DFT results

Calculations on La4Bi2N2S [C2/m] with r²SCAN+rVV10 yield a mean Bader charge (La) of 1.74 e, a mean Bader charge (Bi) of -1.12 e, a mean Bader charge (N) of -1.67 e and a mean Bader charge (S) of -1.37 e.

With r²SCAN, we obtain for Co3Ni7 [Amm2] a mean Bader charge (Co) of 0.17 e and a mean Bader charge (Ni) of -0.07 e.

Calculations on BaSrAu2Ga2 [P-3m1] with r²SCAN yield a mean Bader charge (Ba) of 1.27 e, a mean Bader charge (Sr) of 1.42 e, a mean Bader charge (Au) of -1.26 e and a mean Bader charge (Ga) of -0.08 e.

With r²SCAN, we obtain for nickel monosilicide [Pmmn] a mean Bader charge (Ni) of -0.43 e and a mean Bader charge (Si) of 0.43 e.

With r²SCAN, we obtain for Y2Zr3Ni2 [C2/m] a mean Bader charge (Y) of 1.29 e, a mean Bader charge (Zr) of 0.51 e and a mean Bader charge (Ni) of -2.05 e.

Calculations on KBC9N3F5 [P2_1/c] with r²SCAN yield a mean Bader charge (K) of 0.91 e, a mean Bader charge (B) of 2.09 e, a mean Bader charge (C) of 0.50 e, a mean Bader charge (N) of -1.37 e and a mean Bader charge (F) of -0.67 e.

Calculations on Ag9Ga2Sn [P4/mmm] with r²SCAN yield a mean Bader charge (Ag) of -0.09 e, a mean Bader charge (Ga) of 0.26 e and a mean Bader charge (Sn) of 0.26 e.

With r²SCAN, we obtain for Sc4Rh2PtGa [R-3m] a mean Bader charge (Sc) of 1.58 e, a mean Bader charge (Rh) of -1.65 e, a mean Bader charge (Pt) of -1.95 e and a mean Bader charge (Ga) of -1.08 e.

Calculations on Y5Al2As [I4/mcm] with r²SCAN yield a mean Bader charge (Y) of 1.27 e, a mean Bader charge (Al) of -2.10 e and a mean Bader charge (As) of -2.05 e.

With r²SCAN, we obtain for Ag6Zn2Al [C2/c] a mean Bader charge (Ag) of -0.30 e, a mean Bader charge (Zn) of 0.33 e and a mean Bader charge (Al) of 1.15 e.

With r²SCAN, we obtain for Y3IrPt2In3 [P-62m] a mean Bader charge (Y) of 1.74 e, a mean Bader charge (Ir) of -1.72 e, a mean Bader charge (Pt) of -1.91 e and a mean Bader charge (In) of 0.11 e.

With r²SCAN, we obtain for Y2Ni2Sn [P4/mbm] a mean Bader charge (Y) of 1.58 e, a mean Bader charge (Ni) of -1.11 e and a mean Bader charge (Sn) of -0.93 e.